First-principles data

trigonal LaHfSbO6 (space group P312) | DFT-HSE06 | energy of formation: -2.89 eV/atom
monoclinic Cs2PbZn2S4 (space group C2/m), +1.6% biaxial strain in the (001) plane, other dimensions held | DFT (LDA) | calculated smallest direct gap: 1.663 eV
cubic CoCuBi (space group F-43m) | DFT (LDA) (remark: doubtful) | energy of formation: 0.59 eV/atom
orthorhombic La2YBiO4Te2 (space group Amm2) | MACE-MPA-0 (machine-learned potential) | volume: 21.2 Å³/atom
orthorhombic FeMnPtAu5 (space group Pmm2) | DFT-PBEsol | longitudinal speed of sound in a polycrystal: 3.612 km/s | transverse speed of sound in a polycrystal: 1.481 km/s | elastic Debye temperature: 198.9 K
rhombohedral YAlB2O6 (space group R-3) | MACE-MPA-0+D3(BJ) (machine-learned potential) | volume: 9.8 Å³/atom
orthorhombic Co5Pb (space group Cmmm) | DFT (LDA) | volume: 11.8 Å³/atom
monoclinic OsS2Br12 (space group C2/m) | HSE12s | largest spin moment on one atom: 1.465 μB